compound & symmetry & system & theory & Bader charge of the Ca atom in charge state 0 [e] \\
\hline
MgZn$_3$Se$_4$ & P$\bar{4}$3m, cubic & substitutional Ca on the Zn site, alloy with ordered site occupancies & r²SCAN & 1.48 \\